First-principles data

| compound | space group | case | method | remark | result |
|---|---|---|---|---|---|
| KCuMnCl6 | P312 | - | MACE-MPA-0 (machine-learned potential) | - | E$_{form}$ -1.2 eV/atom |
| Si$_3$GeC$_6$ | #8 | +2.4% uniaxial strain along [100], other dimensions held | WC | - | theoretical lowest direct band-gap energy E$_{dir}$ 0.775 eV |
| BiMn$_2$Na$_3$O$_6$ | #5 | +0.75% biaxial strain in the (001) plane | EV93 | doubtful | hole effective mass (harmonic mean over directions) 1.937 mₑ |
| C$_4$O$_2$Se$_4$ | #14 | - | r²SCAN+D3(BJ) | - | average volume per atom 19 Å³ per atom |
| Sn$_4$Ru$_3$ | #166 | - | DFT-PBEsol | - | E$_{form}$ -0.1 eV/atom |
| Mo3RuIrPt | Amm2 | +1.2% uniaxial strain along [001] | DFT (LDA) | - | electronic DOS in a window of about ±0.4 eV centered on the Fermi energy 0.803 states/eV per atom |
| Mo$_2$TaN$_3$ | #155 | - | DFT-PBEsol | - | electronic DOS in a window of about ±0.2 eV centered on the Fermi energy 0.501 states/eV per atom; isotropic shear modulus μ (Hill approximation) 201.2 GPa; Hill-averaged Young's modulus 511.1 GPa; C$_{11}$ 639.0 GPa; C$_{12}$ 193.9 GPa; C$_{13}$ 227.1 GPa |
| Mn$_4$V$_2$GeSi | #123 | P4/mmm order with 33% unlike pairs | DFT (r2SCAN) | - | electronic DOS in a window of about ±0.4 eV centered on the Fermi energy 0.921 states/eV per atom; energy relative to the P4/mmm ordering with 100% unlike pairs 182.8 meV atom⁻¹ |
| Ni$_5$Co$_4$ | #139 | - | SevenNet-0 (machine-learned potential) | - | K$_0$ 198 GPa |
| tricalcium tungstate (Ca$_3$WO$_6$) | #225 | - | mBJ | doubtful | hole effective mass (harmonic mean over directions) 1.855 mₑ |
| copper silicofluoride (CuSiF$_6$) | #2 | - | SevenNet-l3i5 (machine-learned potential) | without LO-TO splitting | maximum zone-center phonon frequency (no LO-TO splitting) 745 cm^-1 |
| HfCs$_2$F$_4$Br$_2$ | #12 | +2% biaxial strain in the (001) plane | DFT-PBEsol | - | theoretical lowest direct band-gap energy E$_{dir}$ 5.021 eV |